Simulation summary

Crystal, Space group, Case, Functional, Result
WMoS4, Pmma, -, HSE06+D3, density 6.350 g/cm³; mean distance to the nearest neighbour 2.384 Å
trigonal InYAl2N4, "P3m1, no. 156", +3% biaxial strain in the (0001) plane, M06-2X, computed band gap 5.10 eV